HSE06 on r2SCAN geometries gives In-doped 3C-SiC (F-43m) with 3.7% of the C sites substituted (1.8×10²¹ cm⁻³) (periodic charge-neutral doping, pristine r2SCAN lattice constants, SOC not included) (remark: not checked against measurements) a computed mean energy of the second-lowest majority-spin impurity band in the gap (above the valence band edge) of 2.19 eV, a computed bottom of the second-lowest majority-spin impurity band in the gap (above the valence band edge) of 1.71 eV, a computed top of the second-lowest majority-spin impurity band in the gap (above the valence band edge) of 2.50 eV, a filling of the second-lowest majority-spin impurity band in the gap of 89 %, a share on In of the second-lowest majority-spin impurity band in the gap of 29 % and a proportion of the second-lowest in-gap impurity band localised on the neighbours of In (majority spin) of 26 %. r2SCAN+rVV10 predicts that a Ga dangling bond with two As and one O back-bond near the Al2O3/cation-terminated In0.5Ga0.5As(001) interface (0.5 Å into the In0.5Ga0.5As from interface 2, the lower cation-terminated (001) face of In0.5Ga0.5As against Al2O3, total charge 0, reaction: Ga• + HCl → Ga-Cl + H) (remark: one path at one site in one model; the dangling bond's spin starts on another atom; the released atom ends up bonded, not free; not checked against measurements) has an energy of the initial state with respect to the neutral dangling bond plus free HCl of -0.26 eV, a saddle-point energy relative to the neutral dangling bond and HCl at infinite separation of -0.20 eV and a total-energy change from separated reactants to separated products of 0.29 eV. r2SCAN-D4/SMD//B3LYP-D4 predicts that H3O⁺-mediated Ga–P bond hydrolysis in Ga(OH)2(H2O)–PH2 (GaP cluster model) in aqueous solution (no further explicit waters, etchant at 1 mol/L, hydrolysis) (remark: this method missed its lab check; the metal has fewer neighbors than in many solids, so may react far more easily than its film; the metal may hold too few waters; with so few waters the separated reactants lie too high, so the etchant seems too reactive; ωB97M-V's barriers on metals are below measured ones) has an overall free-energy barrier ΔG‡ (25 °C, largest climb from the reactants or any earlier minimum) of 65.2 kJ/mol and a log10 of the pseudo-first-order Eyring rate constant per bond in s⁻¹ at 25 °C and 1 mol/L etchant of 1.4. RPBE gives the V_Mo-Al_Mo associate in cubic molybdenum [Im-3m] (at the global minimum of its migration energy profile) (remark: a rival form or path lies close; the same calculation in PBEsol missed its lab check) a lowest eigenvalue of the elastic dipole tensor (positive for lattice expansion) of -11.2 eV, an intermediate eigenvalue of the elastic dipole tensor (positive for lattice expansion) of -9.7 eV and a largest principal value of the elastic dipole tensor (positive for lattice expansion) of -9.7 eV. r²SCAN gives the O_i-Al_Zn associate in monoclinic IGZO [P2/m] (Ga and Zn in ordered rows, defect charge -1, O site: O–Ga 1.89–1.90 Å (×2), O–Zn 1.99–2.34 Å (×2)) a Bader partial charge q on one oxygen atom lying 1.2 Å from the defect center of -1.41 e, a Bader partial charge q on one oxygen atom lying 1.3 Å from the defect center of -1.40 e, a Bader partial charge q on one zinc atom lying 2.3 Å from the defect center of 1.36 e, a q_Bader(O) averaged over 2 atoms 2.4 Å from the defect center of -1.36 e, a Bader partial charge q on one gallium atom lying 2.5 Å from the defect center of 1.90 e and a Bader partial charge q on one gallium atom lying 2.6 Å from the defect center of 1.90 e. DD-r2SCAN gives F migration by the vacancy mechanism in alpha-Al2O3 [R-3c] (path: the lowest for long-range travel, on O's site, paired with a vacancy of O, charge +1) (remark: a rival form or path lies close; not checked against measurements) an activation volume for migration (positive when the barrier increases with pressure) of 2.6 Å3, a strain derivative of the migration barrier for biaxial strain in the (001) plane (tensile positive) of -179 meV/%, a min. dE_m/dε over orientations (uniaxial stress ∥ [100], tensile ε > 0) of -81 meV/% and a maximum strain derivative of the migration barrier over orientations, uniaxial stress along [100] (tensile strain positive) of -31 meV/%. rev-vdW-DF2//r2SCAN+rVV10 gives the reaction [C11H19O2]* + MoO2Cl2 → Cl* + [C11H19O2]MoO2Cl at a full inhibitor layer of 2,2,6,6-tetramethyl-3,5-heptanedione (enol) (bound by Hthd + NH2* → C11H19O2* + NH3; 1.7 per nm²), less one molecule per cell, on a-Si3N4 with 4.3 NH2/nm² and 4.3 NH/nm² (A = 1.16 nm² per cell) (remark: not checked against measurements; its edge-sharing tetrahedra may be unusually reactive; one patch of a glass that a learned potential made; the reference layer relaxed to a lower form; the slab has a lower form) an ETS relative to the separated reactants of 1.78 eV, an activation barrier relative to the adsorbed state of 2.70 eV, an adsorbed-product state energy with respect to the isolated reactants of -1.04 eV and a reaction energy including product desorption, relative to the separated reactants of -0.01 eV. LC-ωPBE-D3(BJ)/SMD//B3LYP-D4 with no outer waters predicts that the aqueous conversion of [Mg(HPO4)(H2O)5] (octahedral, singlet, ligand bound by 1 phosphoryl O, protonated at phosphoryl O) to [Mg(HPO4)(H2O)4] (octahedral, singlet, ligand bound by 2 phosphoryl O, protonated at phosphoryl O) (balanced by liquid water; ligand, in any protonation state: phosphate) (remark: not checked against measurements) has a Gibbs energy change under standard-state conditions at 25 °C of 6.6 kJ/mol. transition-state theory on rev-vdW-DF2//r2SCAN+rVV10 predicts that the reaction BuSH → SBu* + H* (by S-H scission, opening one of the surface's Si-Si bonds; BuSH = butanethiol) on Si(100)-(2×1), with one Cl on each dimer atom (1.18 nm² cell, gas at 10 Pa) (remark: this method missed its lab check on sticking probabilities; the product can fall back, so it assumes a further step that takes 1 s; with estimated vibrations) has a log10(r_net / s⁻¹) per site at 150 °C, competing reactions neglected of -15.8, a log10(r_net / s⁻¹) per site at 250 °C, competing reactions neglected of -15.5, a log10(r_net / s⁻¹) per site at 350 °C, competing reactions neglected of -15.4 and a log10(r_net / s⁻¹) per site at 450 °C, competing reactions neglected of -15.3. RPBE predicts that ClF on an otherwise clean Cu(111) surface (coverage 1.14 per nm², reacted: split into F (on Cu) and Cl (on Cu), 1 Cl-F bond opened) (remark: the same calculation in r2SCAN+rVV10 missed its lab check) has an energy of reactive adsorption from the gas phase, negative for exothermic adsorption of -3.73 eV. HSE06-D3//r2SCAN+rVV10 gives AlMe3 adsorbed on aminated monoclinic HfO2(001), with 3.8 bridging NH2 and 3.8 bridging OH per nm² (molecular adsorption, coverage 0.95 nm⁻²) (remark: not checked against measurements; the surface is metastable, as it has a lower form) an E_ads (vs. ½ Al2Me6) of -1.21 eV. B2GP-PLYP-D3(BJ)//ωB97X-D3(BJ) gives the gas-phase ion-pair formation e⁻ + GeHMe2 → GeMe2⁺ + H⁻ + e⁻ (remark: not checked against measurements) a minimum energy thermochemically required for the reaction at 0 K of 9.55 eV. r2SCAN+rVV10//rev-vdW-DF2 predicts that W(CH3)Cl4* → WCl4* + CH3* on W(110) (remark: the same calculation in rev-vdW-DF2 missed its lab check) has a forward barrier Ea,fwd, referenced to the adsorbed reactant of 0.37 eV. PBE0-D3(BJ)/SMD//B3LYP-D4 predicts that Si-Si oxidation in the Si(SiH3)(OH)2-SiH3 silicon cluster model by H2SO5(aq) (3 additional explicit water molecules, 1 M preassociated etchant, single-step oxidation) (remark: this method missed its lab check; the change with temperature is unreliable; B3LYP-D4 and ωB97M-V disagree, so the saddle may be misplaced) has a log₁₀(k_TST/s⁻¹) per bond (80 °C, [preassociated etchant] = 1 M) of -3.1 and a log₁₀(k_TST/s⁻¹) per bond (130 °C, [preassociated etchant] = 1 M) of -2.3. r²SCAN gives the Σ5 (310)[001] symmetric tilt coincidence-site-lattice boundary in CsCl-type RuAl with Ta occupying the Ru site (substitutional at a Ru site 0.6 Å from the GB plane, one solute per 0.84 nm²) (remark: not checked against measurements) a segregation energy relative to a substitutional site in bulk RuAl (negative = favorable segregation) of -0.41 eV. transition-state theory on HSE06-D3(BJ)//r2SCAN+rVV10 with a ωB97M-V cluster correction gives the etch step (*O)3Si(OH) + HF(g) + NH3(g) → (*O)2SiF(OH) + *OH + NH3(g) (HF breaking the Si-O back bond, with NH3 as the proton's relay) on α-quartz SiO2(10-10) with 7.6 vicinal silanols per nm² (simulation cell of 1.31 nm²) (remark: r2SCAN+rVV10 missed its lab check on barriers; the products lie above the transition state) a log10 of the rate constant in s⁻¹ for reaction from the adsorbed state at 25 °C of -12.7, a log10 of the rate constant in s⁻¹ for reaction from the adsorbed state at 250 °C of -2.1 and a log10 of the rate constant in s⁻¹ for reaction from the adsorbed state at 600 °C of 3.5. ωB97M-V//ωB97X-D3(BJ) gives the gas-phase dissociative electron attachment e⁻ + GaMe2(tBu) → GaMe2⁻ + tBu (remark: not checked against measurements) a minimum energy thermochemically required for the reaction at 0 K of 1.75 eV. GGA-PBEsol gives interstitial C at the asymmetric 64° grain boundary (8 -9 1 12)/(3 2 -5 -18) in hcp Ru (site ranked 55 of 106 from the most stable by a learned potential, 0.8 solute atoms per nm²) (remark: not checked against measurements) a segregation energy E_seg, referenced to the lowest-energy site in bulk Ru (negative means segregation is favorable) of -0.68 eV. LAK on r2SCAN geometries predicts that an O atom (bonded to 4 Zn; 2.98 Å from the defect) at an O vacancy (charge +2; the missing O was bonded to 4 Zn; nearest metals Zn at 2.1 Å, Zn at 2.3 Å, Zn at 2.3 Å, Zn at 2.4 Å and Zn at 2.9 Å) in amorphous Ga-Zn-O with Ga:Zn = 1:5 (remark: such values missed their lab check; a learned potential made the glass) has a ¹⁷O C_Q of -1.58 MHz. r²SCAN predicts that an O atom (neighbours Ga at 1.91 Å (which has 5 O), Zn at 1.94 Å (4 O), Zn at 2.07 Å (4 O), Zn at 2.22 Å (4 O); 3.93 Å from the defect) at an O vacancy (charge 0; the missing O was bonded to 3 In and 1 Ga; nearest metals Ga at 1.7 Å, In at 2.2 Å, In at 2.5 Å, In at 2.6 Å and Zn at 3.1 Å) in amorphous In-Ga-Zn oxide (In:Ga:Zn = 1:3:2) (remark: not checked against measurements; a learned potential made the glass; with the core hole its sign may differ) has an O 1s BE shift (initial state only) vs. mean O BE of the defect-free film of 0.33 eV and an initial-state O 1s core-level shift (CLS) from the same atom's binding energy in the pristine structure of 0.52 eV. PW6B95-D3(BJ)//ωB97X-D3(BJ) gives the ligand redistribution BF3(g) + BCl3(g) → BClF2(g) + BCl2F(g) (remark: not checked against measurements) a ΔH_rxn at 298 K of 5.2 kJ/mol. HSE gives C_O in beta-gallium oxide [C2/m] (3-fold Ga-coordinated O site, mean distance 1.87 Å, total magnetic moment 1 μB for q = +1 and 0 μB for q = 0) (remark: one charge is never the lowest (negative U); the host also self-traps holes; such barriers missed their lab check, and real ones can be far lower) a Marcus barrier height for hole trapping at the defect with charge 0 of 0.05 eV. RPBE ΔSCF on r2SCAN+rVV10 geometries predicts that an N atom (bonded to 2 C and Hf) of intact adsorbed Hf(NEtMe)4 on clean Si-Co-Si trilayer-terminated CoSi2(111) (at a coverage of 0.91/nm²) (remark: not checked against measurements; the hole is probably overscreened in this small cell) has a core-level N 1s binding-energy shift (relative to N bonded to 2 C and Hf in gaseous Hf(NEtMe)4, after adding the adsorbate-free surface's work function) of 0.47 eV. r2SCAN-D4//ωB97X-D3(BJ) predicts that the gas-phase dissociation Ta(NtBu)(NEt2)3 → Ta(NtBu)(NEt2)2 + NEt2 (remark: not checked against measurements) has a bond dissociation energy (BDE) at 0 K of 3.71 eV.